Calculated properties

crystal; space group; case; method; remark; result
freestanding monolayer 2H-WSe2 with CO at the Se site; -; -; dielectric-dependent range-separated hybrid r2SCAN; "a charge is only barely stable; such values missed their lab check"; "(+/0) donor level above the valence band 0.12 eV; (+/0) donor level below the conduction band 2.45 eV; (+1/0) transition level referenced to vacuum -5.64 eV"
GaAlSb2; P-4m2; interstitial O, an ordered alloy; DD-RSH-CAM; "a lower state may be missing; spin-orbit coupling matters here, and is left out; this method missed its lab check"; "(0/2-) transition level above the valence band 0.73 eV; (0/2-) transition level below the conduction band 0.43 eV"
SnZn2O4; P4_122; substitutional As on the O site (AsO), 8d lattice site, coordination shell of 3 zinc and 1 tin atoms, mean neighbour distance 2.04 Å; HSE06; "the host's gap may be too narrow; not checked against measurements"; "(5+/3+) transition level above the valence band 1.74 eV; (5+/3+) transition level below the conduction band 1.57 eV"
C on Te's site beside a vacancy of Te in the same plane in free-standing monolayer 2H-MoTe2; -; -; dielectric-dependent range-separated hybrid r2SCAN; "the defect holds the carrier little better than the perfect sheet does; such values missed their lab check"; "(-/2-) double acceptor level above the valence band 1.84 eV; (-/2-) double acceptor level below the conduction band 0.06 eV; (-1/-2) transition level referenced to vacuum -3.56 eV"
α-Al2O3; R-3c; F on O's site next to Hf on Al's site, in its lowest form at each charge; HSE06; "its two charges lie on unlike sites or axes; not checked against measurements"; "(+/0) donor level above the valence band 6.36 eV; shift per unit pressure of the (+1/0) defect level measured from the valence band edge, E_T − E_V 28 meV/GPa; pressure coefficient of the (+1/0) transition level relative to the conduction band, as depth below the CBM 24 meV/GPa"
ordered AlSb0.75As0.25; P-43m; O in an interstitial position (O_i), chemically ordered alloy; r2SCAN+rVV10 with HSE06 band edges; "a lower state may be missing; spin-orbit coupling matters here, and is left out"; "(+/0) donor level above the valence band 0.18 eV; (+/0) donor level below the conduction band 1.24 eV"
zircon-type HfSiO4; -; substitutional vanadium on the Hf site, ground-state configuration in each charge state; r2SCAN; not checked against measurements; "(0/-) acceptor level above the valence band 2.16 eV; shift per unit pressure of the (0/-1) defect level measured from the valence band edge, E_T − E_V 32 meV/GPa; pressure coefficient of the (0/-1) transition level relative to the conduction band, as depth below the CBM -7 meV/GPa"
C-type Dy2O3; -; Ag-on-Dy substitution, 8a site, CN = 6 (O), d_avg = 2.28 Å; r2SCAN with HSE06 band edges; "less sure for a partly filled d or f shell; the host's gap may be too narrow"; "(-/2-) double acceptor level above the valence band 2.61 eV; (-/2-) double acceptor level below the conduction band 2.84 eV"
4H-SiC; -; N-C pair (NC–CSi), ground-state configuration in each charge state; HSE06; not checked against measurements; "(0/-) acceptor level above the valence band 2.80 eV; shift per unit pressure of the (0/-1) defect level measured from the valence band edge, E_T − E_V 3 meV/GPa; pressure coefficient of the (0/-1) transition level relative to the conduction band, as depth below the CBM 0 meV/GPa"
ordered In0.5Al0.5P; P-4m2; substitutional Rh on the In site (RhIn); HSE06; "less sure for a partly filled d or f shell; a charge may not be stable"; "(2+/+) double donor level above the valence band 0.01 eV; (2+/+) double donor level below the conduction band 2.26 eV"
ordered GeSe0.75S0.25; P-1; substitutional Ti on the Ge site (TiGe), ordered alloy, Wyckoff 2i, site coordination 1 S + 2 Se, d_avg = 2.53 Å; r2SCAN+rVV10 with HSE06 band edges; "less sure for a partly filled d or f shell; this method missed its lab check"; "(+/0) donor level above the valence band 0.66 eV; (+/0) donor level below the conduction band 0.79 eV; (0/-) acceptor level above the valence band 1.20 eV; (0/-) acceptor level below the conduction band 0.26 eV"
anatase (TiO2); -; substitutional Pd on the Ti site (PdTi); HSE06; "less sure for a partly filled d or f shell; the host's gap is unsure"; "(+/0) donor level above the valence band 0.78 eV; (+/0) donor level below the conduction band 2.89 eV; (0/-) acceptor level above the valence band 2.44 eV; (0/-) acceptor level below the conduction band 1.23 eV; (-/2-) double acceptor level above the valence band 3.08 eV; (-/2-) double acceptor level below the conduction band 0.60 eV"
C-type Sc2O3; -; vacant Sc site (VSc), Sc sublattice position coordinated by 6 O atoms, mean separation 2.12 Å, total spin magnetization 0 μB (charge state -1), 1 μB (charge state -2), metastable state of the -2 defect; HSE06; one charge is never the lowest (negative U); "(-/2-) double acceptor level above the valence band 2.02 eV; (-/2-) double acceptor level below the conduction band 3.69 eV"
ordered Mg0.5Zn0.5Se; P-4m2; substitutional Cr on the Mg site (CrMg), chemically ordered alloy; r2SCAN+rVV10 with HSE06 band edges; "less sure for a partly filled d or f shell; the host's gap may be too narrow; this method missed its lab check"; "(+/0) donor level above the valence band 1.08 eV; (+/0) donor level below the conduction band 1.86 eV; (0/-) acceptor level above the valence band 2.42 eV; (0/-) acceptor level below the conduction band 0.52 eV"
ordered Ga0.75Al0.25P; P-43m; substitutional Rh on the Al site (RhAl), chemically ordered alloy; HSE06; "less sure for a partly filled d or f shell; a charge may not be stable; a lower state may be missing"; "(2+/+) double donor level above the valence band 0.09 eV; (2+/+) double donor level below the conduction band 2.20 eV"
rhombohedral Bi2Se3; -; Zn in an interstitial position (Zn_i); r2SCAN+rVV10 with HSE06 band edges + a hydrogenic model with r2SCAN's band mass; "a lower state may be missing; spin-orbit coupling matters here, and is left out; this method missed its lab check"; "(2+/+) double donor level above the valence band 0.80 eV; (2+/+) double donor level below the conduction band 0.00 eV; (+/0) donor level above the valence band 0.81 eV; (+/0) donor level below the conduction band 0.00 eV"
α-quartz SiO2; P3221; F on O's site next to Ge on Si's site, in its lowest form at each charge; r2SCAN; not checked against measurements; "(+/0) donor level above the valence band 3.16 eV; shift per unit pressure of the (+1/0) defect level measured from the valence band edge, E_T − E_V 126 meV/GPa; pressure coefficient of the (+1/0) transition level relative to the conduction band, as depth below the CBM -33 meV/GPa"
Si2ON2; Cmc2_1; substitutional Bi on the Si site (BiSi); DD-RSH-CAM; "spin-orbit coupling matters here, and is left out; the host's gap may be too wide; this method missed its lab check"; "(-/3-) transition level above the valence band 6.82 eV; (-/3-) transition level below the conduction band 1.31 eV"
wurtzite ZnO; -; N-In pair (NO–InZn), ground-state configuration in each charge state; HSE06; "its two charges lie on unlike sites or axes; not checked against measurements"; "(+/0) donor level above the valence band 0.61 eV; shift per unit pressure of the (+1/0) defect level measured from the valence band edge, E_T − E_V -14 meV/GPa; pressure coefficient of the (+1/0) transition level relative to the conduction band, as depth below the CBM 30 meV/GPa"
wurtzite AlN; -; vacancy-S pair (VAl–SN), total magnetic moment 3 μB for q = +1 and 2 μB for q = 0; HSE06; the spin is unsure; "(+/0) donor level above the valence band 1.58 eV; (+/0) donor level below the conduction band 4.01 eV"
orthorhombic Ta2Bi2SrO9; Cmc2_1; Pt in an interstitial position (Pt_i); r2SCAN with HSE06 band edges; "a lower state may be missing; spin-orbit coupling matters here, and is left out; less sure for a partly filled d or f shell; an unsure finite-size correction; the carriers may be the host's own; a charge may not be stable; the host's gap is unsure"; "(5+/4+) transition level above the valence band 0.67 eV; (5+/4+) transition level below the conduction band 3.09 eV"
ordered AlSb0.5As0.5; P-4m2; Cr in an interstitial position (Cr_i), chemically ordered alloy; r2SCAN+rVV10 with HSE06 band edges; "a lower state may be missing; spin-orbit coupling matters here, and is left out; less sure for a partly filled d or f shell"; "(2+/+) double donor level above the valence band 0.35 eV; (2+/+) double donor level below the conduction band 0.98 eV"
ordered Ga0.875Al0.125As; F-43m; substitutional H on the As site (HAs), ordered alloy, 16e site, 4 Ga neighbours at a mean 2.46 Å; DD-RSH-CAM; spin-orbit coupling matters here, and is left out; "(2+/0) transition level above the valence band 0.59 eV; (2+/0) transition level below the conduction band 1.12 eV; (0/2-) transition level above the valence band 1.16 eV; (0/2-) transition level below the conduction band 0.55 eV"
orthorhombic Sb2S3; -; Ru in an interstitial position (Ru_i); DD-RSH-CAM; "a lower state may be missing; less sure for a partly filled d or f shell; a charge may not be stable; an unsure finite-size correction; this method missed its lab check"; "(6+/3+) transition level above the valence band 0.14 eV; (6+/3+) transition level below the conduction band 1.67 eV"